{"compound": "the reaction Al(N(CH3)2)(CH3)* → Al(N(CH3)2)* + CH3* on Mo(110)", "method": "optB88-vdW//rev-vdW-DF2", "remark": "this method puts whole depositions too far uphill", "reaction energy (each species adsorbed separately) [eV]": -0.09}
{"compound": "In + Hf system (two neutral atoms in free space)", "system": "lowest-energy electronic state found", "method": "scalar-relativistic r2SCAN", "energy of the next electron configuration found above the lowest (1.5 Å apart) [eV]": 0.04, "energy of the next electron configuration found above the lowest (1.6 Å apart) [eV]": 0.03, "energy of the next electron configuration found above the lowest (1.8 Å apart) [eV]": 0.01, "energy of the next electron configuration found above the lowest (2 Å apart) [eV]": 0.19, "energy of the next electron configuration found above the lowest (2.2 Å apart) [eV]": 0.13, "energy of the next electron configuration found above the lowest (2.4 Å apart) [eV]": 0.08}
{"compound": "wurtzite AlN (0001) film sandwiched between short-circuited SrO-terminated SrIrO3(001) electrodes", "system": "single-domain ferroelectric 8 cation planes thick, misfit taken up by straining cubic perovskite SrIrO3, abrupt interfaces", "method": "PBEsol with a finer k-mesh on r2SCAN+rVV10 geometries", "remark": "the same calculation in HSE06 missed its lab check; an electrode reconstructed; carriers spilled into the film in r2SCAN+rVV10, so barriers and fields reflect a pinned band edge, not the interface", "electron barrier (interface that the polarization points away from) [eV]": 4.33, "electron barrier (interface that the polarization points toward) [eV]": 1.60, "hole barrier (interface that the polarization points away from) [eV]": -0.22, "hole barrier (interface that the polarization points toward) [eV]": 2.52}
{"compound": "Tc + Sb system (two neutral atoms in free space)", "system": "unrestricted formalism, lowest electronic state obtained", "method": "scalar-relativistic r2SCAN", "expectation value of S² (1.4 Å apart)": 0.23, "expectation value of S² (1.5 Å apart)": 2.02, "expectation value of S² (1.6 Å apart)": 2.02, "expectation value of S² (1.8 Å apart)": 2.05, "expectation value of S² (2 Å apart)": 2.19, "expectation value of S² (2.2 Å apart)": 6.24}
{"compound": "Ga-doped tetragonal (P42/nmc) ZrO2 with Ga on 6.25% of cation sites and compensating vacancies on 1.56% of O sites", "system": "Zr30Ga2O63 SQS supercell, one configuration, matched to the polar phase's (001) plane at -1% biaxial strain, own lowest-energy orientation", "method": "DFT-LDA", "remark": "not checked against measurements", "shortest edge of the pseudocubic cell [Å]": 4.957, "middle edge of the pseudocubic cell [Å]": 5.035, "longest edge of the pseudocubic cell [Å]": 5.145}
{"compound": "antipolar Pbca phase of Hf0.75Zr0.25O2 with uncompensated oxygen vacancies at 1.56% of the oxygen sites", "system": "cell and ions relaxed to zero stress, single Hf24Zr8O63 SQS cell", "method": "r2SCAN+rVV10", "volume per cation site [Å³]": 33.01}
{"compound": "gas-phase DEA reaction MoO2HCl + e⁻ → MoO2H⁻ + Cl", "method": "r2SCAN-D4//ωB97X-D3(BJ)", "remark": "not checked against measurements", "thermochemical threshold energy at 0 K [eV]": 2.46}
{"compound": "an isolated pair of neutral Sb and Tl atoms", "system": "lowest electronic state found, head-on collision, by centre-of-mass energy", "method": "scalar-relativistic r2SCAN", "remark": "not checked against measurements; lacks spin-orbit coupling, which matters here", "distance of closest approach (at 1 eV) [Å]": 2.178, "distance of closest approach (at 3 eV) [Å]": 2.036, "distance of closest approach (at 10 eV) [Å]": 1.809, "distance of closest approach (at 30 eV) [Å]": 1.565, "distance of closest approach (at 100 eV) [Å]": 1.286}
{"compound": "gas-phase dissociative ionization e⁻ + TiMeF2 → TiMeF + F⁺ + 2 e⁻", "method": "r2SCAN-D4//ωB97X-D3(BJ)", "remark": "not checked against measurements", "thermochemical threshold energy at 0 K [eV]": 24.05}
{"compound": "cubic Al", "space_group": "Fm-3m, No. 225", "system": "Nb on Al's site at the coherent twin boundary on (111), vs. its position in the bulk host", "method": "r2SCAN (VASP)", "remark": "not checked against measurements; the reference site may not be converged", "site energy (0.0 Å from the fault's middle, in hexagonal stacking) [eV]": -0.066, "site energy (2.3 Å from the fault's middle, in cubic stacking) [eV]": 0.105, "site energy (4.6 Å from the fault's middle, in cubic stacking) [eV]": 0.072, "site energy (6.9 Å from the fault's middle, in cubic stacking) [eV]": 0.078}
{"compound": "hexagonal indium nitride InN", "space_group": "P6_3mc, No. 186", "system": "inversion domain boundary of the type IDB* on (11-20)", "method": "HSE06 on r2SCAN geometries", "remark": "not checked against measurements", "fault energy [mJ/m²]": 227}
{"compound": "rutile GeO2", "space_group": "P42/mnm", "system": "vacancy of Ge, charge -2, spin 1, about Ci symmetry, nucleus: Ge with 6 O at 1.85 to 1.90 Å, 1.9 Å from the atom with the most spin, mean of 2 alike", "method": "DD-PBE0 on HSE06 geometries", "quadrupole coupling eQVzz/h of ⁷³Ge [MHz]": 14.1, "net spin on the atom (in its Voronoi cell) [electrons]": -0.008}